First-principles data

We ran r²SCAN+rVV10//rev-vdW-DF2 on cyclo[C(CHC)CHCHCHCH] adsorbed on Rh(111) precovered with 3.0 I per nm² (1.01 nm² cell) (remark: the same calculation in rev-vdW-DF2 missed its lab check on clean surfaces; the slab's lower magnetic state isn't used) and found that its energy of formation from CH₄(g) and H₂(g) is 7.20 eV and its ΔΔE_ads vs. clean surface (positive = weaker binding) is 0.47 eV.

When CCC/Ru(10-11) is calculated with RPBE//rev-vdW-DF2 (remark: the same calculation in rev-vdW-DF2 missed its lab check), the energy of formation from CH₄(g) and H₂(g) is 4.75 eV.

When MoO(C₂H₅)Cl₂/Mo(110) is calculated with RPBE//rev-vdW-DF2 (remark: the same calculation in rev-vdW-DF2 missed its lab check), the formation energy relative to Mo(s), CH₄(g), HCl(g), H₂O(g) and H₂(g) is -1.08 eV.

We ran DFT (r2SCAN) on a substitutional fluorine impurity (F_O) in amorphous InGaZnO₄ prepared by melt quenching at 3 K/ps (at an O site originally bonded to Zn at 1.96 Å, Ga at 2.02 Å, In at 2.19 Å, In at 2.26 Å, Fermi level at the conduction band minimum, against ½F2 and ½O2) (remark: a learned potential made the glass; not checked against measurements; one site in one model) and found that its E_form, charge state +1 is -0.85 eV.